Calculated properties

When the (Y_La–Al_La) defect complex in hexagonal lanthanum oxide (charge -1, spin 1/2, about Cs symmetry, nucleus: La with 7 O at 2.34 to 2.74 Å, 3.98 Å from the atom with the most spin, mean of 2 alike) is calculated with HSE06 (remark: the isotropic part lacks core polarization), the ¹³⁹La Fermi contact hyperfine coupling is 21.4 MHz and the anisotropic ¹³⁹La hyperfine coupling constant b (A∥ = a + 2b) is -0.39 MHz.